Computed values

Within LC-ωPBE, rhombohedral lanthanum fluoride sulfide (LaSF) [R-3m, rhombohedral] is found to have a theoretical smallest valence-to-conduction band gap at the same k-point of 9.281 eV. When LaSF (tetragonal, PbFCl type, P4/nmm) is measured, the optical gap is 3.0 eV (diffuse reflectance). Within HSE06, cubic Ba2GaVO6 [Fm-3m, cubic] is found to have a theoretical band gap of 2.85 eV. Within PBEsol, rhombohedral ordered Sr0.5Ca0.5Br [R-3m, rhombohedral] is found to have an electronic DOS in a window of about ±0.2 eV centered on the Fermi energy of 0.597 states/eV per atom, an average vF of 3.300 10⁵ m/s, a polycrystalline shear modulus in the Voigt-Reuss-Hill approximation of 5.21 GPa, a VRH Young's modulus of 13.91 GPa, an elastic stiffness c11 of 20.62 GPa and an elastic stiffness c12 of 7.73 GPa. tetragonal Ca4Zn [I4/mmm, tetragonal] was studied in AM05, where its electronic DOS in a window of about ±0.2 eV centered on the Fermi energy equals 0.939 states/eV per atom. Within HSE06, monoclinic Fr2Cs3NaH6 [Cm, monoclinic] (remark: without LO-TO splitting) is found to have a highest Γ-point phonon frequency of 757 1/cm. B2 NiMn was studied in r2SCAN, where its cell length a equals 2.923 Å, its mass per unit volume equals 7.559 g/cm^3, its average distance from each atom to its closest neighbor equals 2.531 Å, its smallest first-neighbour distance of manganese equals 2.531 Å and its longest Mn bond length in the first coordination shell equals 2.531 Å. In experiments on NiMn (Pm-3m), a = 2.97 Å (β, cubic, powder, precipitate isolated from aged Fe-Ni-Mn martensite, X-ray diffraction). Within rev-vdW-DF2, trigonal HfTiInN [P-3m1, trigonal] is found to have an electronic DOS in a window of about ±0.2 eV centered on the Fermi energy of 0.424 states/eV per atom. tetragonal BaScGeF [P4/nmm, tetragonal] ((110)-plane biaxial strain: -1%) was studied in SevenNet-0 (machine-learned potential), where its atomic volume equals 24.9 A^3/atom. tetragonal In7NP6 [I-4m2, tetragonal] was studied in PET-OMAD-S (machine-learned potential), where its elastic stiffness c44 equals 42.57 GPa, its Poisson's ratio (Hill) equals 0.303, its empirical-model Hv equals 4.908 GPa, its vL (polycrystal) equals 4.787 km s⁻¹, its transverse acoustic velocity vT in polycrystalline form equals 2.545 km s⁻¹ and its Debye temperature ΘD from the average sound velocity equals 294.7 K. Within r2SCAN, Cd2Be3S3Se2 [Imm2] is found to have an E_form of -0.90 eV/atom. Within PET-OMat-S (machine-learned potential), La2HfN [Immm] (remark: without LO-TO splitting) is found to have a highest Γ-point phonon frequency of 477 1/cm. Within r2SCAN+D3(BJ), H2Cd2O3 [P-3m1] (remark: without LO-TO splitting) is found to have a highest Γ-point phonon frequency of 3810 1/cm.